At the r²SCAN+rVV10 level, a monoclinic As<sub>2</sub>Te<sub>3</sub>(100)/rhombohedral RbErS<sub>2</sub>(10-11) junction, coincidence cell 2 shows an ideal work of separation of 0.276 J/m^2, a closest atomic contact across the interface of 3.12 Å and an interfacial dipole energy of 1.09 eV. At the r²SCAN+rVV10 level, a monoclinic ZrO<sub>2</sub>(110)/monoclinic LuNbO<sub>4</sub>(010) junction shows an ideal work of separation of 1.38 J/m^2, a closest atomic contact across the interface of 2.13 Å and an interfacial dipole energy of -0.805 eV. According to HSE06 with r²SCAN's spin-orbit shift, TeO<sub>2</sub>/BiOBr bilayer has a theoretical energy gap of BiOBr of 3.08 eV and a theoretical energy gap of TeO<sub>2</sub> of 3.67 eV. At the r²SCAN+rVV10 level, a TiSi<sub>2</sub>(010) (Cmcm)/rock-salt TbN(100) junction (remark: this method failed a lab check: work of separation) shows an ideal work of separation of 3.47 J/m^2. According to r²SCAN+rVV10 with HSE06 band edges, L12 VRh<sub>3</sub>(110)/monoclinic Lu<sub>2</sub>WO<sub>6</sub>(001) (remark: this method failed a lab check: a barrier's change between two metals on one substrate) has a Schottky barrier to the conduction band of 0.956 eV and a Schottky barrier to the valence band of 3.79 eV. At the hybrid DFT (HSE06) level, Cd4Te3Se (space group Pmm2) shows a theoretical electronic band gap of 1.39 eV. At the r²SCAN+rVV10 with HSE06 band edges level, cubic PbSe(100) on hexagonal AlN(10-10) shows a VBM of PbSe relative to AlN of 2.16 eV and a CBM of PbSe relative to AlN of -3.17 eV. According to HSE06+SOC, In<sub>0.5625</sub>Al<sub>0.4375</sub>As<sub>0.625</sub>P<sub>0.375</sub>/AlAsSb (Sb fraction 0.625), strained to In<sub>0.4375</sub>Al<sub>0.5625</sub>As (110) has a CBM of AlAs<sub>0.375</sub>Sb<sub>0.625</sub> relative to In<sub>0.5625</sub>Al<sub>0.4375</sub>As<sub>0.625</sub>P<sub>0.375</sub> of 0.119 eV, a VBM of In<sub>0.5625</sub>Al<sub>0.4375</sub>As<sub>0.625</sub>P<sub>0.375</sub> relative to AlAs<sub>0.375</sub>Sb<sub>0.625</sub> of -0.564 eV, a theoretical energy gap of In<sub>0.5625</sub>Al<sub>0.4375</sub>As<sub>0.625</sub>P<sub>0.375</sub> of 1.62 eV and a theoretical energy gap of AlAs<sub>0.375</sub>Sb<sub>0.625</sub> of 1.17 eV. At the DFT (r2SCAN) level, BeSi<sub>3</sub> on a-Al<sub>2</sub>O<sub>3</sub> (remark: a learned potential made the glass) shows a work function of the separated electrode of 4.36 eV and an unrelaxed W<sub>ad</sub> of 2.38 J/m^2. At the DFT (r2SCAN) level, ZrZn2Sn (space group P4/mmm) shows a net magnetization of 0.00 Bohr magnetons per atom. At the r²SCAN+rVV10 with HSE06 band edges level, hexagonal NdGa<sub>2</sub>(10-12)/cubic InAs(100) (remark: this method failed a lab check: a barrier's change between two metals on one substrate; 4f levels left out) shows a Schottky barrier to the conduction band of -0.360 eV and a Schottky barrier to the valence band of 0.651 eV. According to r²SCAN+rVV10, Zn(0001) on MgO(110) (rock salt structure) has an interfacial spacing d of 2.30 Å. At the r²SCAN+rVV10 level, a hexagonal Zr(0001)/fcc Au(110) junction, coincidence cell 4 shows an ideal work of separation of 3.88 J/m^2, a closest atomic contact across the interface of 2.73 Å and a contact potential across the interface of -0.743 eV. According to r²SCAN+rVV10, Fm-3m LaBi(100) on F-43m ZnSe(110) has a closest atomic contact across the interface of 2.81 Å and an interfacial dipole energy of -0.788 eV. According to r²SCAN with HSE06 band edges, a Mo/CdS(000-1) Schottky contact (remark: this method failed a lab check: a barrier's change between two contacts on one III–V crystal; this method failed a lab check: a barrier's change between two nitrides or other such compounds on Si or Ge) has a Schottky barrier to the conduction band of 0.621 eV and a Schottky barrier to the valence band of 1.54 eV. At the r²SCAN+rVV10 level, a fcc Pt(111)/tetragonal ScVO<sub>4</sub>(101) junction, coincidence cell 2 shows a closest atomic contact across the interface of 2.17 Å and an interfacial dipole energy of 1.18 eV.